Computed values

When D022 vanadium trialuminide (+1% isotropic strain within the (110) plane) is calculated with r²SCAN-L, the density of electronic states g(E) within roughly 0.2 eV on either side of the Fermi level is 0.235 states/eV per atom, the mean Fermi speed is 1.983 10⁵ m/s, the E$_{strain}$ is 2.654 meV/atom and the average in-plane stress (σ$_{xx}$ + σ$_{yy}$)/2 (tensile > 0) is 3.279 GPa.
We ran DFT (r2SCAN) on B2 PdCu [Pm$\bar{3}$m] and found that its density of electronic states g(E) within roughly 0.2 eV on either side of the Fermi level is 0.839 states/eV per atom, its mean Fermi speed is 3.410 10⁵ m/s, its unscreened plasma energy averaged over polarisation directions is 5.970 eV and its ρ × λ (directional average) is 9.700 10⁻¹⁶ Ω m².
When CaYCuAg [F-43m] is calculated with rev-vdW-DF2, the density of electronic states g(E) within roughly 0.2 eV on either side of the Fermi level is 0.729 states/eV per atom and the mean Fermi speed is 5.255 10⁵ m/s.
We ran DFT (PBEsol) on Pd$_{3}$Zn [I4/mmm] and found that its density of electronic states g(E) within roughly 0.2 eV on either side of the Fermi level is 0.867 states/eV per atom and its mean Fermi speed is 2.775 10⁵ m/s.
We ran DFT-LDA on HfTiSe$_{4}$ [P2/m] (2 GPa) and found that its density of electronic states g(E) within roughly 0.2 eV on either side of the Fermi level is 0.247 states/eV per atom.
We ran DFT (PBEsol) on Sn$_{7}$C [Pmm2] (uniaxial ε_[001] = +1.5%, ε$_{⊥}$ = 0) and found that its density of electronic states g(E) within roughly 0.2 eV on either side of the Fermi level is 0.228 states/eV per atom, its E$_{strain}$ is 1.428 meV/atom and its σ (uniaxial, tension positive) is 1.025 GPa.
We ran AM05+SOC on Sn$_{3}$Te [P4/mmm] (remark: doubtful) and found that its density of electronic states g(E) within roughly 0.2 eV on either side of the Fermi level is 0.521 states/eV per atom and its mean Fermi speed is 7.229 10⁵ m/s.
We ran DFT (r2SCAN) on BaCaZnIn [F-43m] and found that its density of electronic states g(E) within roughly 0.2 eV on either side of the Fermi level is 0.672 states/eV per atom, its mean Fermi speed is 4.996 10⁵ m/s, its unscreened plasma energy averaged over polarisation directions is 4.385 eV and its ρ × λ (directional average) is 14.83 10⁻¹⁶ Ω m².